First-principles data

* TlOBr [No. 59]: r2SCAN with spin–orbit coupling hole-band spin splitting 0.00 meV, VB spin-splitting coefficient α 0.00 eV Å, conduction band spin-splitting energy 0.00 meV, spin-splitting coefficient αCB 0.00 eV Å
* AgB₂AsO₆ [No. 15]: r2SCAN with spin–orbit coupling hole-band spin splitting 0.00 meV, VB spin-splitting coefficient α 0.00 eV Å, conduction band spin-splitting energy 0.00 meV, spin-splitting coefficient αCB 0.00 eV Å
* LaMoN₃ [No. 11]: r2SCAN with spin–orbit coupling hole-band spin splitting 0.00 meV, VB spin-splitting coefficient α 0.00 eV Å, conduction band spin-splitting energy 0.00 meV, spin-splitting coefficient αCB 0.00 eV Å
* CsMoO₂Cl₃ [No. 74]: r2SCAN with spin–orbit coupling hole-band spin splitting 0.00 meV, VB spin-splitting coefficient α 0.00 eV Å, conduction band spin-splitting energy 0.00 meV, spin-splitting coefficient αCB 0.00 eV Å
* LiSbBr₆ [No. 12]: r2SCAN with spin–orbit coupling hole-band spin splitting 0.00 meV, VB spin-splitting coefficient α 0.00 eV Å, conduction band spin-splitting energy 0.00 meV, spin-splitting coefficient αCB 0.00 eV Å
* KH₃Cl₄ [No. 167]: r2SCAN with spin–orbit coupling hole-band spin splitting 0.00 meV, VB spin-splitting coefficient α 0.00 eV Å, conduction band spin-splitting energy 0.00 meV, spin-splitting coefficient αCB 0.00 eV Å
* K₂NaCa₂TiSi₇O₁₉(OH) [No. 2]: r2SCAN with spin–orbit coupling hole-band spin splitting 0.00 meV, VB spin-splitting coefficient α 0.00 eV Å, conduction band spin-splitting energy 0.00 meV, spin-splitting coefficient αCB 0.00 eV Å
* K₂PtAs₂ [No. 63]: r2SCAN with spin–orbit coupling hole-band spin splitting 0.00 meV, VB spin-splitting coefficient α 0.00 eV Å, conduction band spin-splitting energy 0.00 meV, spin-splitting coefficient αCB 0.00 eV Å
* Mo2SeS3 [P-6m2]: r2SCAN with spin–orbit coupling hole-band spin splitting 0.00 meV, conduction band spin-splitting energy 2 meV
* Ba₂Br₃Cl [No. 115]: r2SCAN with spin–orbit coupling hole-band spin splitting 0.00 meV, conduction band spin-splitting energy 0.00 meV
* Fr5AuPoO2 [P4/mmm]: r2SCAN with spin–orbit coupling hole-band spin splitting 0.00 meV, VB spin-splitting coefficient α 0.00 eV Å, conduction band spin-splitting energy 0.00 meV, spin-splitting coefficient αCB 0.00 eV Å
* C₁₈H₈S₆ [No. 14]: r2SCAN with spin–orbit coupling hole-band spin splitting 0.00 meV, VB spin-splitting coefficient α 0.00 eV Å, conduction band spin-splitting energy 0.00 meV, spin-splitting coefficient αCB 0.00 eV Å
* SbSe₆IF₆ [No. 13]: r2SCAN with spin–orbit coupling hole-band spin splitting 0.00 meV, VB spin-splitting coefficient α 0.00 eV Å, conduction band spin-splitting energy 0.00 meV, spin-splitting coefficient αCB 0.00 eV Å
* Ba₃V₂S₈ [No. 166]: r2SCAN with spin–orbit coupling hole-band spin splitting 0.00 meV, VB spin-splitting coefficient α 0.00 eV Å, conduction band spin-splitting energy 0.00 meV, spin-splitting coefficient αCB 0.00 eV Å
* LaNb₃O₉ [No. 5]: r2SCAN with spin–orbit coupling hole-band spin splitting 0.00 meV, conduction band spin-splitting energy 23 meV
* BaGa₂SnSe₆ [No. 15]: r2SCAN with spin–orbit coupling hole-band spin splitting 0.00 meV, VB spin-splitting coefficient α 0.00 eV Å, conduction band spin-splitting energy 0.00 meV, spin-splitting coefficient αCB 0.00 eV Å
* C7H13Cl2N3OPt [P-1]: r2SCAN with spin–orbit coupling hole-band spin splitting 0.00 meV, VB spin-splitting coefficient α 0.00 eV Å, conduction band spin-splitting energy 0.00 meV, spin-splitting coefficient αCB 0.00 eV Å
* C₂₀H₁₆Cd₂N₁₀O₁₆ [No. 2]: r2SCAN with spin–orbit coupling hole-band spin splitting 0.00 meV, VB spin-splitting coefficient α 0.00 eV Å, conduction band spin-splitting energy 0.00 meV, spin-splitting coefficient αCB 0.00 eV Å
* double perovskite Ca₂AlTaO₆: r2SCAN with spin–orbit coupling hole-band spin splitting 0.00 meV, VB spin-splitting coefficient α 0.00 eV Å, conduction band spin-splitting energy 0.00 meV, spin-splitting coefficient αCB 0.00 eV Å
* Sr3SiO [Pnma]: r2SCAN with spin–orbit coupling hole-band spin splitting 0.00 meV, VB spin-splitting coefficient α 0.00 eV Å, conduction band spin-splitting energy 0.00 meV, spin-splitting coefficient αCB 0.00 eV Å
* ZrSe₂Br₂ [No. 12]: r2SCAN with spin–orbit coupling hole-band spin splitting 0.00 meV, VB spin-splitting coefficient α 0.00 eV Å, conduction band spin-splitting energy 0.00 meV, spin-splitting coefficient αCB 0.00 eV Å
* pseudowollastonite-type SrGeO3 [C2/c]: r2SCAN with spin–orbit coupling hole-band spin splitting 0.00 meV, VB spin-splitting coefficient α 0.00 eV Å, conduction band spin-splitting energy 0.00 meV, spin-splitting coefficient αCB 0.00 eV Å
* CsNa₂NpO₅ [No. 71]: r2SCAN with spin–orbit coupling hole-band spin splitting 0.00 meV, VB spin-splitting coefficient α 0.00 eV Å, conduction band spin-splitting energy 0.00 meV, spin-splitting coefficient αCB 0.00 eV Å
* RbCaI₃ [No. 63]: r2SCAN with spin–orbit coupling hole-band spin splitting 0.00 meV, VB spin-splitting coefficient α 0.00 eV Å, conduction band spin-splitting energy 0.00 meV, spin-splitting coefficient αCB 0.00 eV Å
* CaGe₂P₂ [No. 105]: r2SCAN with spin–orbit coupling hole-band spin splitting 0.00 meV, conduction band spin-splitting energy 0.00 meV
* SrPb2MgCl8 [P2/m]: r2SCAN with spin–orbit coupling hole-band spin splitting 0.00 meV, VB spin-splitting coefficient α 0.00 eV Å, conduction band spin-splitting energy 0.00 meV, spin-splitting coefficient αCB 0.00 eV Å
* Nb₂Co₂InBi [No. 122]: r2SCAN with spin–orbit coupling hole-band spin splitting 0.00 meV, conduction band spin-splitting energy 2 meV
* ZrCuSiAs-type LaZnAsO: r2SCAN with spin–orbit coupling hole-band spin splitting 0.00 meV, VB spin-splitting coefficient α 0.00 eV Å, conduction band spin-splitting energy 0.00 meV, spin-splitting coefficient αCB 0.00 eV Å
* Zr2FeNiSb2 [I-42d]: r2SCAN with spin–orbit coupling hole-band spin splitting 0.00 meV, VB spin-splitting coefficient α 0.05 eV Å, conduction band spin-splitting energy 0.00 meV
* BaLaAuTe₃ [No. 63]: r2SCAN with spin–orbit coupling hole-band spin splitting 0.00 meV, VB spin-splitting coefficient α 0.00 eV Å, conduction band spin-splitting energy 0.00 meV, spin-splitting coefficient αCB 0.00 eV Å
* Rb₂CeCu₂Se₄ [No. 12]: r2SCAN with spin–orbit coupling hole-band spin splitting 0.00 meV, VB spin-splitting coefficient α 0.00 eV Å, conduction band spin-splitting energy 0.00 meV, spin-splitting coefficient αCB 0.00 eV Å
* KSrAsO₄·8H₂O [No. 109]: r2SCAN with spin–orbit coupling hole-band spin splitting 0.00 meV, conduction band spin-splitting energy 0.00 meV